DFT results

TlIn2F7 [Cmmm] was studied in r2SCAN, where its nearest-neighbour bond length d(In–F) equals 2.09 Å and its nearest-neighbour bond length d(Tl–F) equals 2.91 Å.
C13H21NaO4 [P1] was studied in r2SCAN+rVV10, where its nearest-neighbour bond length d(H–O) equals 0.98 Å, its nearest-neighbour bond length d(H–C) equals 1.08 Å, its nearest-neighbour bond length d(C–O) equals 1.25 Å, its minimum C–C interatomic distance equals 1.39 Å and its nearest-neighbour bond length d(Na–O) equals 2.28 Å.
AgPuF6 [P-31c] was studied in r2SCAN+U, where its nearest-neighbour bond length d(Pu–F) equals 2.08 Å and its nearest-neighbour bond length d(Ag–F) equals 2.35 Å.
Within r2SCAN+rVV10, Sn3SbAs2 [Fmm2] is found to have a nearest-neighbour bond length d(Sn–As) of 2.70 Å and a nearest-neighbour bond length d(Sn–Sb) of 2.87 Å.
Within r2SCAN, Ba6Pd2AgAu [R3] is found to have a nearest-neighbour bond length d(Ba–Pd) of 3.21 Å, a nearest-neighbour bond length d(Ba–Au) of 3.29 Å and a nearest-neighbour bond length d(Ba–Ag) of 3.36 Å.
K2CaPuO6 [Fm-3m] was studied in r2SCAN, where its nearest-neighbour bond length d(Pu–O) equals 1.96 Å, its nearest-neighbour bond length d(Ca–O) equals 2.31 Å and its nearest-neighbour bond length d(K–O) equals 3.02 Å.
YI2F [Immm] was studied in r2SCAN+rVV10, where its nearest-neighbour bond length d(Y–F) equals 2.16 Å and its nearest-neighbour bond length d(Y–I) equals 3.03 Å.
Mn2CoIn [Imm2] was studied in r2SCAN, where its nearest-neighbour bond length d(Mn–Co) equals 2.55 Å, its nearest-neighbour bond length d(Co–In) equals 2.69 Å and its minimum Mn–Mn interatomic distance equals 2.70 Å.
ZnAl2SiO6 [C2/c] was studied in r2SCAN, where its nearest-neighbour bond length d(Si–O) equals 1.59 Å, its nearest-neighbour bond length d(Al–O) equals 1.71 Å and its nearest-neighbour bond length d(Zn–O) equals 1.96 Å.
Within r2SCAN, ZrTiCo [P2_1/m] is found to have a nearest-neighbour bond length d(Ti–Co) of 2.35 Å and a nearest-neighbour bond length d(Zr–Co) of 2.64 Å.
Within r2SCAN, CrCu4Sn [F-43m] is found to have a minimum Cu–Cu interatomic distance of 2.44 Å, a nearest-neighbour bond length d(Cr–Cu) of 2.87 Å and a nearest-neighbour bond length d(Cu–Sn) of 2.87 Å.
Mg2Ti [P-3m1] was studied in r2SCAN, where its minimum Ti–Ti interatomic distance equals 2.79 Å, its minimum Mg–Mg interatomic distance equals 3.07 Å and its nearest-neighbour bond length d(Mg–Ti) equals 3.07 Å.